Relaxed structures from a DFT study of the reaction O-H* + O-Ta(NtBu)(NMe2)2* → (O)2Ta(NtBu)(NMe2)* + HNMe2 (later ligand exchange; following O-H* + Ta(NtBu)(NMe2)3 → O-Ta(NtBu)(NMe2)2* + HNMe2; the grafted Ta is bonded to one O of the surface) on amorphous SiO2 with 4.1 OH per nm²

They can include metastable forms, forms that only their symmetry keeps from distorting, and reference structures, such as a clean host or a free molecule. Many lattices were held, and may come from another functional. Learned potentials proposed many of the starting structures, and made any amorphous part.

A slab (6 C, 25 H, 2 N, 60 O, 29 Si and 1 Ta atoms), relaxed in r2SCAN+rVV10 with the first 34 atoms held:
123
Lattice="12.0481 0 0 -0.1842 12.0409 0 0 0 27.5" pbc="T T F"
H 6.495 8.504 6
H 1.397 2.37 6.221
H 5.891 4.253 6.189
H 11.44 11.547 6.235
O 0.269 11.591 6.618
O 0.771 2.226 6.933
O 8.161 3.645 7.092
H 10.633 4.226 7.212
Si 6.606 3.958 7.436
Si 6.571 8.685 7.449
Si 0.771 0.764 7.654
O 7.192 10.182 7.743
H 2.94 4.14 7.884
Si 9.444 3.98 8.027
O 5.941 2.668 8.148
O 7.549 7.546 8.092
O 5.076 8.57 8.086
O 2.237 0.405 8.21
O 6.488 5.182 8.481
O 9.145 0.083 8.704
O 11.695 0.874 8.784
O 9.067 5.368 8.81
O 3.884 10.753 8.875
O 9.703 2.679 8.951
Si 7.654 6.183 8.968
Si 7.948 10.878 9
Si 3.326 0.06 9.347
Si 10.2 1.178 9.301
Si 4.285 9.267 9.312
O 8.806 9.659 9.647
O 2.968 8.441 9.835
O 6.863 11.426 10.101
O 5.329 9.28 10.562
O 2.308 11.819 10.685
Si 3.023 4.293 9.316
O 3.032 5.89 9.429
O 4.468 1.164 9.655
Si 5.358 2.515 9.665
O 4.386 3.752 9.99
O 1.811 3.566 10.108
O 7.321 6.411 10.538
Si 2.849 7.01 10.545
O 6.506 2.611 10.814
O 10.333 1.1 10.901
O 1.382 6.763 11.197
Si 9.168 9.49 11.24
O 11.707 3.307 11.454
Si 1.276 3.297 11.613
O 4.121 7.017 11.566
O 10.614 10.048 11.644
O 9 3.214 11.702
O 8.989 7.966 11.715
Si 7.077 11.502 11.709
Si 10.42 2.419 11.845
Si 4.95 8.389 11.905
Si 7.593 2.443 12.002
Si 7.651 7.078 11.967
Si 1.989 0.261 12.141
O 7.948 0.868 12.059
O 8.12 10.353 12.117
O 1.895 1.898 12.191
O 0.326 11.749 12.391
O 6.391 7.978 12.491
O 1.687 4.561 12.577
Si 1.151 6.106 12.666
O 5.819 11.348 12.718
O 3.963 9.242 12.85
Si 11.385 10.619 12.951
O 7.946 6.053 13.178
O 11.689 6.087 13.256
O 2.734 11.591 13.273
O 10.675 1.955 13.352
O 7.138 2.797 13.517
O 1.926 7.184 13.614
O 0.092 9.319 13.556
Si 3.338 10.239 13.962
H 3.148 3.489 14.105
O 10.454 11.4 14.062
Si 1.122 8.379 14.402
Si 5.913 11.299 14.37
Si 10.346 0.911 14.541
Si 8.255 6.469 14.733
H 8.012 10.576 14.669
H 3.282 1.849 14.778
Si 11.23 6.379 14.811
O 9.769 7.062 14.79
O 6.226 0.751 14.936
O 8.764 1.041 14.868
Si 7.365 1.892 14.875
C 3.558 2.897 14.921
H 4.648 2.973 14.893
O 2.263 9.426 14.88
O 7.106 10.304 14.865
O 4.539 10.684 14.935
H 7.089 8.4 15.092
O 0.206 7.508 15.44
O 7.175 7.47 15.359
O 11.152 4.961 15.601
H 3.097 5.492 15.641
O 8.279 5.127 15.67
O 11.229 1.473 15.762
H 9.201 4.904 15.888
H 7.442 3.756 16.055
O 7.217 2.808 16.181
N 1.603 3.343 16.287
Ta 11.893 3.254 16.326
C 3.045 3.412 16.266
C 3.475 4.87 16.458
H 4.566 4.946 16.472
H 3.256 1.51 17.287
H 4.702 2.539 17.347
C 3.609 2.539 17.391
H 3.084 5.264 17.4
H 9.514 3.005 17.535
N 11.501 3.342 18.219
H 3.3 2.914 18.37
C 10.071 3.196 18.466
H 9.648 4.099 18.925
H 9.868 2.338 19.121
H 1.284 3.64 19.161
C 0.234 3.526 19.421
H 11.952 4.42 19.966
H 0.124 2.664 20.093

A slab (6 C, 25 H, 2 N, 60 O, 29 Si and 1 Ta atoms), relaxed in r2SCAN+rVV10 with the first 34 atoms held:
123
Lattice="12.0481 0 0 -0.1842 12.0409 0 0 0 27.5" pbc="T T F"
H 6.495 8.504 6
H 1.397 2.37 6.221
H 5.891 4.253 6.189
H 11.44 11.547 6.235
O 0.269 11.591 6.618
O 0.771 2.226 6.933
O 8.161 3.645 7.092
H 10.633 4.226 7.212
Si 6.606 3.958 7.436
Si 6.571 8.685 7.449
Si 0.771 0.764 7.654
O 7.192 10.182 7.743
H 2.94 4.14 7.884
Si 9.444 3.98 8.027
O 5.941 2.668 8.148
O 7.549 7.546 8.092
O 5.076 8.57 8.086
O 2.237 0.405 8.21
O 6.488 5.182 8.481
O 9.145 0.083 8.704
O 11.695 0.874 8.784
O 9.067 5.368 8.81
O 3.884 10.753 8.875
O 9.703 2.679 8.951
Si 7.654 6.183 8.968
Si 7.948 10.878 9
Si 3.326 0.06 9.347
Si 10.2 1.178 9.301
Si 4.285 9.267 9.312
O 8.806 9.659 9.647
O 2.968 8.441 9.835
O 6.863 11.426 10.101
O 5.329 9.28 10.562
O 2.308 11.819 10.685
Si 3.021 4.291 9.317
O 3.025 5.888 9.431
O 4.467 1.165 9.656
Si 5.357 2.517 9.664
O 4.385 3.753 9.99
O 1.812 3.558 10.11
O 7.321 6.412 10.538
Si 2.847 7.01 10.547
O 6.508 2.617 10.807
O 10.332 1.099 10.901
O 1.382 6.766 11.202
Si 9.169 9.491 11.24
O 11.712 3.299 11.463
Si 1.28 3.295 11.618
O 4.122 7.017 11.565
O 10.617 10.046 11.642
O 9.003 3.214 11.701
O 8.987 7.968 11.716
Si 7.077 11.504 11.709
Si 10.42 2.415 11.848
Si 4.948 8.39 11.905
Si 7.593 2.448 11.997
Si 7.649 7.081 11.967
Si 1.99 0.259 12.143
O 7.943 0.873 12.055
O 8.123 10.358 12.117
O 1.901 1.896 12.198
O 0.326 11.749 12.395
O 6.39 7.98 12.491
O 1.69 4.56 12.577
Si 1.153 6.103 12.669
O 5.818 11.347 12.715
O 3.958 9.243 12.847
Si 11.384 10.616 12.95
O 7.944 6.056 13.179
O 11.69 6.085 13.258
O 2.734 11.593 13.278
O 10.667 1.95 13.357
O 7.132 2.807 13.509
O 1.928 7.18 13.62
O 0.094 9.318 13.556
Si 3.337 10.237 13.964
O 10.446 11.394 14.058
H 3.219 2.646 14.259
Si 1.122 8.377 14.403
Si 5.906 11.307 14.367
Si 10.322 0.901 14.538
H 3.346 4.38 14.611
Si 8.253 6.475 14.732
H 8.012 10.607 14.672
O 8.736 1.025 14.848
Si 11.23 6.378 14.812
O 9.769 7.062 14.79
O 6.195 0.767 14.92
Si 7.348 1.896 14.863
O 2.263 9.424 14.883
O 7.109 10.327 14.87
O 4.54 10.679 14.935
H 4.686 3.295 15.02
C 3.597 3.381 14.973
H 7.099 8.413 15.09
O 0.203 7.51 15.441
O 7.179 7.482 15.356
O 11.152 4.962 15.604
O 8.272 5.134 15.671
O 11.18 1.462 15.776
H 9.193 4.913 15.893
H 7.434 3.759 16.043
H 2.973 0.987 16.149
O 7.214 2.81 16.171
Ta 11.858 3.238 16.329
N 1.57 3.266 16.313
C 3.007 3.144 16.364
C 3.361 1.735 16.846
H 4.446 1.616 16.909
H 3.3 5.201 16.991
C 3.567 4.196 17.327
H 4.657 4.119 17.369
H 9.454 3.111 17.494
H 2.925 1.545 17.831
N 11.443 3.323 18.217
H 3.174 4.052 18.337
C 10.001 3.277 18.435
H 9.63 4.212 18.875
H 9.728 2.441 19.092
H 1.228 3.411 19.198
C 0.166 3.421 19.435
H -0.068 4.348 19.976
H 11.992 2.577 20.103

A slab (6 C, 25 H, 2 N, 60 O, 29 Si and 1 Ta atoms), relaxed in r2SCAN+rVV10 with the first 34 atoms held:
123
Lattice="12.0481 0 0 -0.1842 12.0409 0 0 0 27.5" pbc="T T F"
H 6.495 8.504 6
H 1.397 2.37 6.221
H 5.891 4.253 6.189
H 11.44 11.547 6.235
O 0.269 11.591 6.618
O 0.771 2.226 6.933
O 8.161 3.645 7.092
H 10.633 4.226 7.212
Si 6.606 3.958 7.436
Si 6.571 8.685 7.449
Si 0.771 0.764 7.654
O 7.192 10.182 7.743
H 2.94 4.14 7.884
Si 9.444 3.98 8.027
O 5.941 2.668 8.148
O 7.549 7.546 8.092
O 5.076 8.57 8.086
O 2.237 0.405 8.21
O 6.488 5.182 8.481
O 9.145 0.083 8.704
O 11.695 0.874 8.784
O 9.067 5.368 8.81
O 3.884 10.753 8.875
O 9.703 2.679 8.951
Si 7.654 6.183 8.968
Si 7.948 10.878 9
Si 3.326 0.06 9.347
Si 10.2 1.178 9.301
Si 4.285 9.267 9.312
O 8.806 9.659 9.647
O 2.968 8.441 9.835
O 6.863 11.426 10.101
O 5.329 9.28 10.562
O 2.308 11.819 10.685
Si 3.027 4.297 9.317
O 3.057 5.895 9.408
O 4.467 1.164 9.656
Si 5.358 2.514 9.662
O 4.387 3.75 9.99
O 1.818 3.589 10.133
O 7.336 6.407 10.545
Si 2.862 7.004 10.535
O 6.513 2.616 10.798
O 10.335 1.1 10.9
O 1.397 6.731 11.177
Si 9.171 9.495 11.241
O 11.721 3.292 11.481
Si 1.289 3.303 11.638
O 4.131 7.011 11.558
O 10.618 10.06 11.639
O 9.006 3.217 11.689
O 8.995 7.972 11.723
Si 7.078 11.503 11.708
Si 10.42 2.415 11.851
Si 4.953 8.386 11.902
Si 7.597 2.45 11.987
Si 7.659 7.08 11.975
Si 1.997 0.263 12.144
O 7.941 0.874 12.051
O 8.123 10.358 12.115
O 1.921 1.904 12.215
O 0.327 11.766 12.401
O 6.394 7.976 12.489
O 1.687 4.558 12.62
Si 1.154 6.111 12.658
O 5.814 11.34 12.706
O 3.957 9.237 12.84
Si 11.382 10.631 12.949
O 7.957 6.069 13.203
O 11.684 6.133 13.224
O 2.742 11.593 13.275
O 10.639 1.945 13.36
O 7.13 2.816 13.494
O 1.932 7.198 13.592
O 0.096 9.334 13.55
Si 3.341 10.233 13.956
O 10.441 11.399 14.062
Si 1.125 8.387 14.389
Si 5.9 11.318 14.358
Si 10.288 0.9 14.54
O 8.695 1 14.83
Si 7.321 1.897 14.846
Si 11.269 6.361 14.805
Si 8.262 6.509 14.75
H 8.018 10.732 14.752
O 6.149 0.787 14.89
O 9.798 7.013 14.855
O 2.266 9.429 14.877
O 7.128 10.38 14.876
O 4.548 10.663 14.928
H 1.64 2.927 15.093
H 7.208 8.532 15.071
O 7.25 7.598 15.339
O 0.224 7.516 15.43
O 11.348 4.933 15.539
O 8.149 5.17 15.687
O 11.126 1.466 15.788
H 2.869 3.874 15.936
C 2.193 3.016 16.042
H 7.388 3.758 15.987
O 7.188 2.811 16.149
H 2.793 2.103 16.15
Ta 11.495 3.252 16.549
H 8.704 5.2 16.478
N 1.28 3.191 17.169
N 10.537 3.43 18.022
H 7.923 4.219 18.254
H 8.447 1.813 18.44
C 1.945 3.327 18.445
H 2.614 4.198 18.442
H 2.547 2.437 18.669
H 9.058 5.461 18.871
C 8.612 4.479 19.062
C 9.701 3.409 19.195
H 1.203 3.461 19.231
C 9.054 2.026 19.323
H 9.824 1.256 19.414
H 8.026 4.55 19.982
H 8.411 1.983 20.207
H 11.061 4.674 20.319
C 10.569 3.703 20.422
H 11.336 2.934 20.54
H 9.955 3.718 21.327

A slab (6 C, 25 H, 2 N, 60 O, 29 Si and 1 Ta atoms), relaxed in r2SCAN+rVV10 with the first 34 atoms held:
123
Lattice="12.0481 0 0 -0.1842 12.0409 0 0 0 27.5" pbc="T T F"
H 6.495 8.504 6
H 1.397 2.37 6.221
H 5.891 4.253 6.189
H 11.44 11.547 6.236
O 0.269 11.59 6.618
O 0.771 2.226 6.933
O 8.161 3.645 7.092
H 10.634 4.226 7.212
Si 6.606 3.958 7.436
Si 6.571 8.685 7.449
Si 0.771 0.764 7.654
O 7.192 10.182 7.744
H 2.94 4.14 7.884
Si 9.444 3.98 8.027
O 5.941 2.668 8.148
O 7.549 7.546 8.092
O 5.076 8.57 8.086
O 2.237 0.405 8.21
O 6.488 5.182 8.481
O 9.145 0.083 8.704
O 11.695 0.874 8.784
O 9.067 5.368 8.81
O 3.884 10.753 8.875
O 9.703 2.679 8.951
Si 7.654 6.183 8.968
Si 7.948 10.878 9
Si 3.326 0.06 9.346
Si 10.2 1.178 9.301
Si 4.285 9.267 9.312
O 8.806 9.659 9.647
O 2.968 8.441 9.835
O 6.863 11.426 10.101
O 5.329 9.28 10.562
O 2.308 11.819 10.685
Si 3.022 4.292 9.317
O 3.025 5.889 9.429
O 4.467 1.166 9.657
Si 5.357 2.517 9.664
O 4.387 3.754 9.989
O 1.816 3.557 10.113
O 7.324 6.412 10.539
Si 2.849 7.009 10.546
O 6.508 2.616 10.808
O 10.333 1.098 10.901
O 1.385 6.762 11.204
Si 9.172 9.493 11.24
O 11.717 3.297 11.465
Si 1.286 3.294 11.622
O 4.124 7.014 11.563
O 10.618 10.051 11.645
O 9.005 3.214 11.699
O 8.991 7.97 11.717
Si 7.078 11.502 11.708
Si 10.422 2.415 11.848
Si 4.95 8.388 11.904
Si 7.595 2.449 11.996
Si 7.653 7.081 11.968
Si 1.996 0.259 12.145
O 7.94 0.872 12.06
O 8.126 10.359 12.116
O 1.911 1.898 12.208
O 0.33 11.752 12.401
O 6.392 7.979 12.491
O 1.697 4.557 12.582
Si 1.158 6.101 12.673
O 5.817 11.338 12.71
O 3.958 9.236 12.849
Si 11.386 10.621 12.955
O 7.951 6.058 13.179
O 11.697 6.078 13.265
O 2.741 11.589 13.276
O 10.665 1.951 13.357
O 7.138 2.811 13.509
O 1.93 7.184 13.618
O 0.092 9.321 13.561
Si 3.34 10.233 13.964
O 10.45 11.4 14.065
H 3.201 3.058 14.268
Si 1.123 8.378 14.405
Si 5.911 11.299 14.361
Si 10.326 0.909 14.543
Si 8.259 6.47 14.735
H 8.018 10.602 14.672
Si 11.241 6.369 14.821
O 9.778 7.047 14.801
O 6.202 0.761 14.906
O 8.741 1.035 14.86
Si 7.348 1.897 14.861
O 2.264 9.426 14.884
O 7.114 10.322 14.866
O 4.547 10.671 14.933
H 3.35 4.668 14.998
H 4.68 3.501 15.145
C 3.591 3.609 15.126
H 7.106 8.411 15.086
O 0.209 7.509 15.444
O 7.189 7.482 15.358
O 11.177 4.955 15.617
H 2.9 1.023 15.726
O 8.265 5.126 15.67
O 11.186 1.473 15.779
H 9.181 4.905 15.908
H 7.411 3.754 16.049
O 7.192 2.805 16.171
C 2.997 3.07 16.43
N 1.564 3.248 16.411
Ta 11.851 3.236 16.377
H 4.388 1.412 16.606
C 3.309 1.578 16.575
H 2.861 1.185 17.492
H 9.409 3.077 17.478
C 3.585 3.844 17.613
H 4.675 3.756 17.604
H 3.317 4.903 17.551
N 11.375 3.325 18.253
C 9.93 3.239 18.434
H 3.218 3.443 18.561
H 9.524 4.156 18.882
H 9.662 2.385 19.069
H 1.126 3.503 19.283
C 0.06 3.439 19.494
H 11.803 4.338 20.047
H 11.922 2.569 20.137

A slab (6 C, 25 H, 2 N, 60 O, 29 Si and 1 Ta atoms), relaxed in r2SCAN+rVV10 with the first 34 atoms held:
123
Lattice="12.0481 0 0 -0.1842 12.0409 0 0 0 27.5" pbc="T T F"
H 6.495 8.504 6
H 1.397 2.37 6.221
H 5.891 4.253 6.189
H 11.44 11.547 6.236
O 0.269 11.59 6.618
O 0.771 2.226 6.933
O 8.161 3.645 7.092
H 10.634 4.226 7.212
Si 6.606 3.958 7.436
Si 6.571 8.685 7.449
Si 0.771 0.764 7.654
O 7.192 10.182 7.744
H 2.94 4.14 7.884
Si 9.444 3.98 8.027
O 5.941 2.668 8.148
O 7.549 7.546 8.092
O 5.076 8.57 8.086
O 2.237 0.405 8.21
O 6.488 5.182 8.481
O 9.145 0.083 8.704
O 11.695 0.874 8.784
O 9.067 5.368 8.81
O 3.884 10.753 8.875
O 9.703 2.679 8.951
Si 7.654 6.183 8.968
Si 7.948 10.878 9
Si 3.326 0.06 9.346
Si 10.2 1.178 9.301
Si 4.285 9.267 9.312
O 8.806 9.659 9.647
O 2.968 8.441 9.835
O 6.863 11.426 10.101
O 5.329 9.28 10.562
O 2.308 11.819 10.685
Si 3.027 4.297 9.315
O 3.06 5.895 9.406
O 4.468 1.164 9.656
Si 5.358 2.514 9.663
O 4.385 3.748 9.991
O 1.815 3.589 10.128
O 7.337 6.405 10.546
Si 2.862 7.003 10.532
O 6.511 2.617 10.801
O 10.336 1.1 10.901
O 1.394 6.73 11.169
Si 9.168 9.495 11.242
O 11.719 3.292 11.481
Si 1.288 3.303 11.633
O 4.128 7.011 11.559
O 10.614 10.061 11.639
O 9.006 3.218 11.691
O 8.992 7.972 11.726
Si 7.076 11.504 11.708
Si 10.419 2.414 11.853
Si 4.951 8.385 11.901
Si 7.597 2.451 11.989
Si 7.657 7.079 11.977
Si 1.994 0.264 12.143
O 7.942 0.874 12.051
O 8.119 10.357 12.115
O 1.92 1.905 12.21
O 0.325 11.768 12.401
O 6.391 7.975 12.489
O 1.687 4.56 12.612
Si 1.15 6.112 12.65
O 5.811 11.35 12.706
O 3.956 9.239 12.837
Si 11.38 10.632 12.95
O 7.953 6.071 13.209
O 11.68 6.133 13.214
O 2.738 11.594 13.276
O 10.638 1.946 13.364
O 7.133 2.817 13.497
O 1.93 7.199 13.583
O 0.094 9.335 13.55
Si 3.339 10.233 13.955
O 10.44 11.399 14.063
Si 1.123 8.385 14.385
Si 5.894 11.327 14.358
Si 10.285 0.9 14.543
O 8.69 0.993 14.829
Si 11.271 6.35 14.799
Si 8.254 6.521 14.754
H 8.014 10.763 14.766
O 6.141 0.796 14.894
Si 7.321 1.899 14.85
H 1.573 2.813 14.869
O 9.799 6.997 14.861
O 2.264 9.426 14.874
O 7.128 10.395 14.876
O 4.545 10.666 14.925
H 7.228 8.568 15.062
O 7.261 7.634 15.332
O 0.223 7.509 15.423
H 2.908 3.746 15.549
O 11.364 4.918 15.522
O 8.106 5.198 15.709
O 11.118 1.46 15.795
H 2.8 1.985 15.834
C 2.221 2.914 15.753
H 7.385 3.762 15.99
O 7.202 2.812 16.156
Ta 11.593 3.239 16.516
H 8.587 5.275 16.544
N 1.43 3.154 16.957
N 10.776 3.436 18.068
H 2.895 4.182 18.058
C 2.225 3.317 18.154
H 2.847 2.43 18.332
H 8.176 4.199 18.305
H 8.743 1.84 18.738
H 9.307 5.521 18.752
H 1.57 3.472 19.01
C 8.88 4.56 19.06
C 9.993 3.526 19.27
C 9.374 2.158 19.572
H 10.159 1.412 19.717
H 8.318 4.722 19.984
H 11.362 4.929 20.207
C 10.902 3.962 20.425
H 8.761 2.202 20.477
H 11.695 3.226 20.58
H 10.327 4.049 21.351
